Relaxed structures from a DFT study of cleavage through a sheet of Ru on Co sites in the (111) plane of CoSi2 (Fm-3m); fluorite-type structure, 2.05 Ru per nm² or 1 per 4 primitive cells of the plane, neutral cell, cut between atomic planes 1.53 Å apart, with Si outermost on both sides

They can include metastable forms, forms that only their symmetry keeps from distorting, and reference structures, such as a clean host or a free molecule. Many lattices were held, and may come from another functional. Learned potentials proposed many of the starting structures, and made any amorphous part.

A slab (15 Co, 1 Ru and 32 Si atoms), relaxed in r2SCAN with the first 16 atoms held:
48
Lattice="7.5133 0 0 3.7567 6.5068 0 0 0 23.2" pbc="T T F"
Co 3.757 2.168 10.084
Co 7.514 2.168 10.084
Co 5.635 5.422 10.084
Co 9.392 5.422 10.084
Si 0 -0.001 10.851
Si 3.757 -0.001 10.851
Si 1.879 3.253 10.851
Si 5.635 3.253 10.851
Si 3.757 2.168 12.385
Si 7.514 2.168 12.385
Si 5.635 5.422 12.385
Si 9.392 5.422 12.385
Co 0 -0.001 13.151
Co 3.757 -0.001 13.151
Co 1.879 3.253 13.151
Co 5.635 3.253 13.151
Si 0 -0.001 6.38
Si 5.638 3.254 6.394
Si 9.389 3.254 6.394
Si 7.514 6.503 6.394
Co 1.879 1.084 7.035
Co 5.635 1.084 7.035
Co 3.757 4.337 7.035
Co 7.514 4.337 7.037
Si 3.757 2.168 7.786
Si 7.514 2.168 7.786
Si 5.635 5.422 7.786
Si 9.392 5.422 7.786
Si 1.88 1.085 9.329
Si 5.634 1.085 9.329
Si 3.757 4.336 9.329
Si 7.514 4.337 9.329
Si 1.878 1.083 13.893
Si 5.636 1.083 13.893
Si 3.757 4.338 13.893
Si 7.514 4.337 13.948
Si 0 -0.001 15.431
Si 3.757 0.04 15.433
Si 1.914 3.232 15.433
Si 5.6 3.232 15.433
Co 1.886 1.088 16.192
Co 5.628 1.088 16.192
Co 3.757 4.328 16.192
Ru 7.514 4.337 16.421
Si 3.757 2.168 16.842
Si 7.514 2.03 16.904
Si 5.516 5.491 16.904
Si 9.512 5.491 16.904

A periodic cell of the crystal with a sheet of the guest (Co15RuSi32), relaxed in r2SCAN with its height free:
{"group": "R-3m", "cell": {"a": 7.513, "c": 36.995}, "sites": [["Co", "3b", 0, 0, 0.5], ["Co", "6c", 0, 0, 0.2499], ["Co", "9d", 0, 0.5, 0.5], ["Co", "9e", 0, 0.5, 0], ["Co", "18h", 0.0016, 0.5008, 0.2494], ["Ru", "3a", 0, 0, 0], ["Si", "6c", 0, 0, 0.0654], ["Si", "6c", 0, 0, 0.1874], ["Si", "6c", 0, 0, 0.3122], ["Si", "6c", 0, 0, 0.438], ["Si", "18h", 0.0001, 0.5001, 0.8129], ["Si", "18h", 0.0008, 0.5004, 0.4378], ["Si", "18h", 0.0008, 0.5004, 0.9371], ["Si", "18h", 0.0135, 0.5067, 0.3113]]}
